LAK ΔSCF on r²SCAN geometries predicts that an O atom (of a hydroxyl; neighbours In at 2.13 Å (which has 5 O), In at 2.37 Å (5 O), In at 2.45 Å (6 O); H at 0.980 Å; 0.98 Å from the defect) at interstitial H (charge -1; as a hydroxyl; nearest metals In at 2.4 Å, Zn at 2.5 Å, In at 2.5 Å, In at 2.8 Å and In at 2.9 Å) in amorphous In-Ga-Zn-O (In:Ga:Zn = 4:1:1) (remark: a learned potential made the glass; metals trap two of the electrons, and in HSE06 such forms are almost never as stable as charge +1; includes a lasting rearrangement of the glass; without the cell's charged background, about 0.2 eV higher per unit of positive charge) has a core-electron binding energy shift ΔCEBE of O 1s from the O mean in the defect-free film of 1.44 eV.

HSE06 ΔSCF gives an O atom (bonded to 2 Si at 1.60 to 1.68 Å with an angle of 146°; 3.0 Å from the defect's centre; 1.0 Å into the amorphous SiO2 from the Si/SiO2 interface at the channel's upper face) at a Si dangling bond (backed by three Si) (charge -1; 0.4 Å into the Si from the Si/SiO2 interface at the channel's upper face) in a stack of HfO2/SiO2 on Si(001) (model 2) (remark: atoms' shifts narrowly missed their lab check; one small model of the interface) an E_B(O 1s) − mean E_B(O 1s, interior of defect-free a-SiO2 on the upper channel face) of -1.46 eV.

r²SCAN ΔSCF gives an O atom (neighbours Zn at 1.83 Å (which has 3 O), In at 2.15 Å (6 O), In at 2.20 Å (6 O)) in InGaZnO4 (amorphous, low density, 4.75 g/cm³) (quenched structure 8, no defects) (remark: not checked against measurements; a learned potential made the glass) a core-electron binding energy shift ΔCEBE of O 1s from the O mean in the defect-free film of -0.90 eV.

r²SCAN ΔSCF on HSE06+D3(BJ) geometries predicts that an O atom (bonded to 1 S at 1.53 Å and 1 Al at 1.87 Å with an angle of 149°; 0.0 Å from the defect's centre; 0.2 Å into the amorphous Al2O3 from the interface) at an O dangling bond (backed by one Al) (charge +1; 0.2 Å into the amorphous Al2O3 from the interface) in a stack of amorphous Al2O3 on single-layer MoS2 (remark: atoms' shifts narrowly missed their lab check; one small model of the interface; atoms move off their sites) has an O 1s chemical shift from the average binding energy in the bulk-like region of the amorphous Al2O3 in the absence of the defect of 1.62 eV.

HSE06 ΔSCF on r²SCAN geometries gives the arsenic-hydrogen pair (As_Ge–H_i) in argutite (GeO2) (charge 0, atom: O with 2 Ge at 1.82 to 1.84 Å and 1 As at 2.10 Å, 2.1 Å from the defect) (remark: such values missed their lab check) an O 1s binding energy shift with respect to the pristine bulk of -0.86 eV.

PBEsol ΔSCF on r²SCAN+rVV10 geometries gives an O atom (bonded to H and C, and to W of the surface) of intact adsorbed iPrOH on bare W(110) (coverage 0.88 per nm²) (remark: not checked against measurements) a core-level O 1s binding-energy shift (relative to O bonded to H and C in gaseous iPrOH, after adding the adsorbate-free surface's work function) of -0.12 eV.

HSE06 ΔSCF on r²SCAN+rVV10 geometries predicts that an O atom (in C2F3O2; bonded to C, and to Si of the surface) of reacted CF3COOH (split into C2F3O2 (on Si) and H (on N)) on amorphous Si3N4 surface with 4.3 NH2 and 4.3 NH groups per nm² (surface coverage 0.86 nm⁻²) (remark: not checked against measurements; one small patch, and a learned potential made the glass; the surface is metastable, as it has a lower form; other products may be lower) has an O 1s XPS chemical shift referenced to the O atom bonded to C in the free CF3COOH molecule of -1.74 eV.

HSE06 ΔSCF gives an O atom (bonded to 3 Al at 1.77 to 1.89 Å; 4.1 Å into the amorphous Al2O3 from the interface) in a stack of amorphous Al2O3 on amorphous Si3N4 (remark: atoms' shifts narrowly missed their lab check; one small model of the interface) an O 1s BE shift (reference: mean peak position inside the amorphous Al2O3 film) of 0.08 eV.

LAK ΔSCF on r²SCAN geometries predicts that an O atom (neighbours Ga at 1.82 Å (which has 4 O), Ga at 1.86 Å (4 O), Zn at 2.03 Å (4 O)) in amorphous In-Ga-Zn-O (In:Ga:Zn = 1:1:2) (quenched structure 5, no defects) (remark: not checked against measurements; a learned potential made the glass) has a core-electron binding energy shift ΔCEBE of O 1s from the O mean in the defect-free film of 0.76 eV.

HSE06 ΔSCF predicts that an O atom (bonded to 3 Zr at 2.03 to 2.12 Å; 5.6 Å into the amorphous Hf0.5Zr0.5O2 from the interface) in a stack of a-Hf0.5Zr0.5O2/a-SiO2 stack (remark: atoms' shifts narrowly missed their lab check; one small model of the interface) has an O 1s BE shift (reference: mean peak position inside the amorphous Hf0.5Zr0.5O2 film) of -0.41 eV.

PBEsol ΔSCF on HSE06 geometries gives an O atom (bonded to 3 Al at 1.82 to 1.96 Å; 4.5 Å from the defect's centre; 5.3 Å into the amorphous Al2O3 from the interface) at an O vacancy (charge 0; 5.1 Å into the amorphous Al2O3 from the interface) in a stack of a-Al2O3/a-InGaZn4O7 stack (remark: atoms' shifts narrowly missed their lab check; one small model of the interface) an O 1s BE shift vs. the same atom without the defect of -0.02 eV, an O 1s core-level shift in the initial-state approximation, with respect to the same atom in the absence of the defect of -0.04 eV and a final-state contribution to the O 1s core-level shift relative to the same atom without the defect of 0.02 eV.

PBEsol ΔSCF on r²SCAN geometries gives a zirconium vacancy in monoclinic ZrO2 (space group P21/c, #14) (charge -4, atom: O with 2 Zr at 1.93 to 2.02 Å, 2.2 Å from the defect) (remark: such values missed their lab check) an O 1s core-level shift relative to the same site in the perfect crystal of -1.44 eV and a ΔE_B(O 1s) relative to the perfect-crystal O site average of -1.66 eV.

LAK ΔSCF on r²SCAN geometries gives an O atom (of a hydroxyl; neighbours Zn at 1.91 Å (which has 4 O), Ga at 1.98 Å (5 O), Zn at 2.46 Å (5 O); H at 0.995 Å; 1.0 Å from the defect) at interstitial H (charge -1; as a hydroxyl; nearest metals Zn at 2.3 Å, Zn at 2.4 Å, Ga at 2.7 Å, Zn at 2.7 Å and Ga at 2.7 Å) in amorphous In-Ga-Zn oxide (In:Ga:Zn = 2:2:1) (remark: a learned potential made the glass; the structure isn't a minimum in HSE06; metals trap two of the electrons, and in HSE06 such forms are almost never as stable as charge +1; without the cell's charged background, about 0.2 eV higher per unit of positive charge) a core-electron binding energy shift ΔCEBE of O 1s from the O mean in the defect-free film of 0.62 eV.

HSE06 ΔSCF predicts that an O atom (bonded to 3 Sn at 1.98 to 2.05 Å; 0.9 Å into the rutile SnO2 from the interface) in a stack of amorphous SiO2 on rutile SnO2(101) (remark: atoms' shifts narrowly missed their lab check; one small model of the interface) has a core-level O 1s binding-energy shift (relative to the mean line inside the rutile SnO2) of -0.06 eV.

LAK ΔSCF on r²SCAN geometries predicts that an O atom (neighbours Ga at 1.82 Å (which has 4 O), Zn at 1.88 Å (4 O), Zn at 2.01 Å (4 O), Ga at 2.22 Å (5 O); 3.53 Å from the defect) at an O vacancy (charge +2; the missing O was bonded to 2 In and 2 Zn; nearest metals Zn at 1.8 Å, Zn at 2.1 Å, In at 2.3 Å, In at 2.7 Å and Ga at 3.3 Å) in amorphous In-Ga-Zn-O (In:Ga:Zn = 2:1:1) (remark: not checked against measurements; a learned potential made the glass; includes a lasting rearrangement of the glass; without the cell's charged background, about 0.2 eV higher per unit of positive charge) has a core-electron binding energy shift ΔCEBE of O 1s from the O mean in the defect-free film of 0.35 eV.

PBEsol ΔSCF on HSE06 geometries gives an O atom (bonded to 3 Al at 1.75 to 1.87 Å; 3.0 Å from the defect's centre; 3.4 Å into the amorphous Al2O3 from the interface) at an O vacancy (charge +2; 5.4 Å into the amorphous Al2O3 from the interface) in a stack of β-phase Ga2O3(-201) with an amorphous Al2O3 overlayer (remark: atoms' shifts narrowly missed their lab check; one small model of the interface; the glass has partly ordered; includes a wider rearrangement of the stack; atoms move off their sites) an O 1s BE shift vs. the same atom without the defect of 0.97 eV, an O 1s core-level shift in the initial-state approximation, with respect to the same atom in the absence of the defect of 0.93 eV and a final-state contribution to the O 1s core-level shift relative to the same atom without the defect of 0.04 eV.

r²SCAN ΔSCF on r²SCAN+rVV10 geometries predicts that an O atom (in H3OSi; bonded to H and Si; accepting an H bond from O, donating an H bond to O) of the adsorbed product of the step O-SiH2I* + H2O → O-SiH2(OH)* + HI (earlier: SiH2I2 binds at O-H and loses I as HI) on α-cristobalite SiO2(101) with 4.9 single silanols per nm² (coverage 0.61 per nm²) (remark: not checked against measurements; the product may have lower forms) has an O 1s BE shift from O with 2 bonded H neighbors in H2O vapor of -1.49 eV, a ΔBE_initial(O 1s) vs. O bonded to 2 H in H2O(g) of 0.58 eV and a final-state component ΔE_final of the O 1s shift from O bonded to 2 H in H2O gas of -2.07 eV.

r²SCAN ΔSCF predicts that an O atom (neighbours Ga at 1.98 Å (which has 5 O), Zn at 1.98 Å (4 O), Ga at 2.02 Å (3 O), Zn at 2.05 Å (4 O); 3.27 Å from the defect) at an O vacancy holding one H (charge -1; as H on metal; the missing O was bonded to 1 In, 1 Ga and 2 Zn; nearest metals Zn at 1.4 Å, Ga at 1.6 Å, Zn at 2.3 Å, In at 2.4 Å and Ga at 3.4 Å) in amorphous In-Ga-Zn-O (In:Ga:Zn = 1:3:2) (remark: not checked against measurements; a learned potential made the glass; it may ionize in a larger cell; metals trap two of the electrons, and in HSE06 such forms are almost never as stable as charge +1; without the cell's charged background, about 0.2 eV higher per unit of positive charge) has a core-electron binding energy shift ΔCEBE of O 1s from the O mean in the defect-free film of 0.09 eV.

PBEsol ΔSCF on r²SCAN+rVV10 geometries gives an O atom (bonded to C) of intact adsorbed Mo(CO)6 on OH-terminated m-HfO2(-111) (terminal OH: 2.3 nm⁻², bridging OH: 2.3 nm⁻²) (surface coverage 0.76 nm⁻²) (remark: not checked against measurements; a bond of the surface opens) a core-level O 1s binding-energy shift (relative to O bonded to C in gaseous hexacarbonylmolybdenum) of -1.82 eV.

r²SCAN ΔSCF predicts that substitutional copper on the aluminum site in α-Al2O3 (charge -2, atom: O with 3 Al at 1.78 to 1.87 Å and 1 Cu at 1.93 Å, 1.9 Å from the defect) (remark: such values missed their lab check) has an O 1s binding energy shift with respect to the pristine bulk of -1.40 eV, an initial-state term of ΔE_B(O 1s) (defective minus perfect crystal) of -1.36 eV and a screening contribution to the O 1s binding-energy shift with respect to the pristine crystal of -0.04 eV.

HSE06 ΔSCF on r²SCAN geometries predicts that Ga on Ti's site in rutile TiO2 (space group P42/mnm) (charge -1, atom: O with 2 Ti at 1.90 to 1.94 Å and 1 Ga at 1.97 Å, 2.0 Å from the defect) (remark: such values missed their lab check) has an O 1s binding energy shift with respect to the pristine bulk of -0.08 eV.

HSE06 ΔSCF on r²SCAN geometries gives an O atom (neighbours Zn at 1.95 Å (which has 4 O), Zn at 1.97 Å (4 O), In at 2.03 Å (5 O); 2.95 Å from the defect) at an O vacancy holding one H (charge -1; as H on metal; the missing O was bonded to 1 In, 1 Ga and 1 Zn; nearest metals Ga at 1.6 Å, In at 2.2 Å, Zn at 2.9 Å, In at 3.3 Å and In at 3.5 Å) in amorphous In-Ga-Zn oxide (In:Ga:Zn = 5:1:6) (remark: not checked against measurements; a learned potential made the glass; it may ionize in a larger cell; metals trap two of the electrons, and in HSE06 such forms are almost never as stable as charge +1; without the cell's charged background, about 0.2 eV higher per unit of positive charge) a core-electron binding energy shift ΔCEBE of O 1s from the O mean in the defect-free film of -0.52 eV.

PBEsol ΔSCF on r²SCAN+rVV10 geometries predicts that an O atom (bonded to 3 Ru of the surface) of reacted N2O (split into N2 (on Ru) and O (on Ru)) on Ru(0001), with a quarter layer of O in hcp hollows (2×2) (coverage 0.99 per nm²) (remark: not checked against measurements; other products may be lower) has an O 1s BE shift (after adding the work function of the surface without adsorbates, reference: O attached to N in N2O vapor) of -6.22 eV.

HSE06 ΔSCF on r²SCAN geometries predicts that an O atom (neighbours Ga at 1.84 Å (which has 4 O), Ga at 1.89 Å (4 O), In at 2.20 Å (5 O); 2.44 Å from the defect) at an O vacancy (charge +2; the missing O was bonded to 3 Ga; nearest metals Ga at 2.1 Å, Ga at 2.6 Å, Ga at 2.7 Å, Ga at 3.1 Å and Ga at 3.4 Å) in amorphous indium-gallium oxide (1:5 In:Ga) (remark: not checked against measurements; a learned potential made the glass; includes a lasting rearrangement of the glass; without the cell's charged background, about 0.2 eV higher per unit of positive charge) has a core-electron binding energy shift ΔCEBE of O 1s from the O mean in the defect-free film of 0.38 eV.

HSE06 ΔSCF gives an O atom (bonded to 2 Si at 1.61 to 1.68 Å with an angle of 139°; 1.6 Å from the defect's centre; 0.2 Å into the Si0.75Ge0.25 from the Si0.75Ge0.25/SiO2 interface at the channel's upper face) at a Si dangling bond (backed by one Ge, one O and one Si) (charge +1; 0.9 Å into the Si0.75Ge0.25 from the Si0.75Ge0.25/SiO2 interface at the channel's upper face) in a stack of HfO2/SiO2 on Si0.75Ge0.25(001) strained to Si (remark: atoms' shifts narrowly missed their lab check; one small model of the interface; the alloy is an ordered stand-in; includes this model's interface dipole) an E_B(O 1s) − mean E_B(O 1s, interior of defect-free a-SiO2 on the upper channel face) of -0.36 eV.

LAK ΔSCF on r²SCAN geometries predicts that an O atom (neighbours Ga at 1.77 Å (which has 3 O), Zn at 1.96 Å (4 O), Zn at 2.02 Å (4 O); 1.86 Å from the defect) at an O vacancy (charge +2; the missing O was bonded to 1 Ga and 2 Zn; nearest metals Zn at 2.0 Å, Ga at 2.0 Å, Zn at 2.5 Å, Zn at 3.2 Å and Ga at 3.2 Å) in amorphous gallium-zinc oxide (1:5 Ga:Zn) (remark: not checked against measurements; a learned potential made the glass; without the cell's charged background, about 0.2 eV higher per unit of positive charge) has a core-electron binding energy shift ΔCEBE of O 1s from the O mean in the defect-free film of 0.72 eV.

PBEsol ΔSCF on HSE06 geometries predicts that an O atom (bonded to 2 Si at 1.63 to 1.64 Å with an angle of 125°; 2.5 Å from the defect's centre; 1.1 Å into the amorphous SiO2 from the interface) at interstitial H (charge +1; 1.4 Å into the Si from the interface) in a stack of SiO2 on Si(110) (remark: atoms' shifts narrowly missed their lab check; one small model of the interface) has an O 1s chemical shift from the average binding energy in the bulk-like region of the amorphous SiO2 in the absence of the defect of -0.43 eV, an O 1s core-level shift in the initial-state approximation, relative to the average for atoms inside the amorphous SiO2 in the absence of the defect of 0.65 eV and a core-hole relaxation contribution to the O 1s chemical shift vs. the defect-free a-SiO2 interior average of -1.08 eV.

LAK ΔSCF on r²SCAN geometries predicts that an O atom (neighbours Ga at 1.80 Å (which has 4 O), Zn at 1.97 Å (4 O), In at 2.30 Å (6 O); 2.45 Å from the defect) at interstitial H (charge -1; as H on metal; nearest metals In at 1.8 Å, Ga at 2.4 Å, Zn at 2.6 Å, Zn at 2.7 Å and Ga at 3.3 Å) in amorphous In-Ga-Zn-O (In:Ga:Zn = 1:1:4) (remark: not checked against measurements; a learned potential made the glass; usually not the lowest form at this charge; without the cell's charged background, about 0.2 eV higher per unit of positive charge) has a core-electron binding energy shift ΔCEBE of O 1s from the O mean in the defect-free film of -0.30 eV.

PBEsol ΔSCF on HSE06 geometries gives an O atom (bonded to 3 Hf at 2.05 to 2.19 Å; 5.4 Å from the defect's centre; 4.1 Å into the amorphous HfO2 from the interface) at an O vacancy with added 2 F (charge 0; 0.8 Å into the amorphous HfO2 from the interface) in a stack of a-HfO2/a-InGaZnO4 stack (remark: atoms' shifts narrowly missed their lab check; one small model of the interface; includes a wider rearrangement of the stack; atoms move off their sites; the band offset between the layers probably has the wrong sign) an O 1s chemical shift from the average binding energy in the bulk-like region of the amorphous InGaZnO4 in the absence of the defect of -1.10 eV, an O 1s core-level shift in the initial-state approximation, relative to the average for atoms inside the amorphous InGaZnO4 in the absence of the defect of -1.30 eV and a core-hole relaxation contribution to the O 1s chemical shift vs. the defect-free a-InGaZnO4 interior average of 0.20 eV.

PBEsol ΔSCF on HSE06+D3(BJ) geometries predicts that an O atom (bonded to 1 H at 0.98 Å and 2 Hf at 2.11 to 2.12 Å; bonded to the added H; 6.4 Å into the amorphous HfO2 from the interface) at interstitial H (charge +1; 5.9 Å into the amorphous HfO2 from the interface) in a stack of amorphous HfO2 on single-layer MoS2 (remark: atoms' shifts narrowly missed their lab check; one small model of the interface) has an O 1s BE shift vs. the same atom without the defect of 1.97 eV, an O 1s core-level shift in the initial-state approximation, with respect to the same atom in the absence of the defect of 1.24 eV and a final-state contribution to the O 1s core-level shift relative to the same atom without the defect of 0.73 eV.

HSE06 ΔSCF on r²SCAN geometries gives an O atom (neighbours Zn at 1.95 Å (which has 4 O), Zn at 2.07 Å (4 O), Zn at 2.08 Å (4 O), In at 2.11 Å (5 O); 2.44 Å from the defect) at an O vacancy (charge 0; the missing O was bonded to 3 In and 1 Zn; nearest metals In at 2.0 Å, In at 2.0 Å, In at 2.7 Å, Zn at 2.7 Å and Zn at 2.9 Å) in amorphous indium-zinc oxide (1:3 In:Zn) (remark: not checked against measurements; a learned potential made the glass; it may ionize in a larger cell) a core-electron binding energy shift ΔCEBE of O 1s from the O mean in the defect-free film of 0.50 eV.

r²SCAN ΔSCF on HSE06 geometries predicts that an O atom (bonded to 2 Si at 1.64 to 1.67 Å with an angle of 119°; 0.3 Å from the defect's centre; 1.3 Å into the amorphous Si4O5N2 from the interface) at an N vacancy (charge +1; 1.0 Å into the amorphous Si4O5N2 from the interface) in a stack of Si4O5N2 on Si(001) (remark: atoms' shifts narrowly missed their lab check; one small model of the interface; atoms move off their sites) has an O 1s BE shift vs. the same atom without the defect of 1.28 eV.